Simulation summary

Q: What does harmonic transition-state theory on r²SCAN+rVV10//rev-vdW-DF2 give for the reaction Rh(EtCp)(chd)* → Rh(cyclo[C(CHCH3)CHCHCHCH])(chd)* + H* on Rh(211) precovered with 7.3 CO per nm² (1.78 nm² cell, chd: 1,3-cyclohexadiene) (remark: the same calculation in rev-vdW-DF2 missed its lab check on clean surfaces' barriers; the slab's lower magnetic state isn't used; may be too fast, as any rise to the separated fragments isn't counted)?
A: The base-10 logarithm of the forward reaction rate constant in s⁻¹ at 200 °C is 7.0, the base-10 logarithm of the forward reaction rate constant in s⁻¹ at 300 °C is 7.9, the base-10 logarithm of the forward reaction rate constant in s⁻¹ at 400 °C is 8.6 and the log₁₀ of the reaction probability per gas-surface collision at 300 °C, without blocking by the layer is 0.0.

Task: estimate the harmonic transition-state theory on optB88-vdW//rev-vdW-DF2 result for the reaction Ir(acac)(CO)2* → Ir(CH3C(O)CHC(CH2)O)(CO)2* + H* on Ir(100) (acac: acetylacetonate) (remark: the same calculation in rev-vdW-DF2 missed its lab check on barriers; it probably has a faster way to split).
Answer: base-10 logarithm of the forward reaction rate constant in s⁻¹ at 200 °C 6.6, base-10 logarithm of the forward reaction rate constant in s⁻¹ at 300 °C 7.7, base-10 logarithm of the forward reaction rate constant in s⁻¹ at 400 °C 8.5, log10 of the reverse reaction rate per site in s⁻¹ at unit coverages and 300 °C 0.3 and log₁₀ of the surface reaction probability per collision from the gas phase at 300 °C 0.0

Q: What does harmonic transition-state theory on r²SCAN+rVV10//rev-vdW-DF2 give for the reaction Ru(CH3)Cp(CO)2* → Ru(CH2)Cp(CO)2* + H* on Ru(0001) precovered with 7.5 NH per nm² (A = 1.59 nm²) (remark: the same calculation in rev-vdW-DF2 missed its lab check on clean surfaces' barriers; the layer has a lower arrangement that the search missed; may be too fast, as any rise to the separated fragments isn't counted)?
A: The base-10 logarithm of the forward reaction rate constant in s⁻¹ at 200 °C is 2.9, the base-10 logarithm of the forward reaction rate constant in s⁻¹ at 300 °C is 4.6, the base-10 logarithm of the forward reaction rate constant in s⁻¹ at 400 °C is 5.8 and the log₁₀ of the reaction probability per gas-surface collision at 300 °C, without blocking by the layer is 0.0.

Q: What does harmonic transition-state theory on optB88-vdW//rev-vdW-DF2 give for the reaction Mo((CH3)3CN)2(N(CH3)2)2* → Mo(CH3C(CH2)(CH3)N)((CH3)3CN)(N(CH3)2)2* + H* on Mo(110) precovered with 9.1 CO per nm² (1.75 nm² cell) (remark: the same calculation in rev-vdW-DF2 missed its lab check on clean surfaces' barriers; the barrier may be far too high, as the path may not begin at the reactant's lowest pose; may be too fast, as any rise to the separated fragments isn't counted)?
A: The base-10 logarithm of the forward reaction rate constant in s⁻¹ at 200 °C is -1.7, the base-10 logarithm of the forward reaction rate constant in s⁻¹ at 300 °C is 1.1, the base-10 logarithm of the forward reaction rate constant in s⁻¹ at 400 °C is 3.2 and the log₁₀ of the reaction probability per gas-surface collision at 300 °C, without blocking by the layer is -8.7.